Computed values

TiTe [I41md], neutral C interstitial, 36-atom cell, Ti-rich by AM05 (remark: doubtful: it includes the strain energy of another functional's geometry) => formation energy E_f 2.0 eV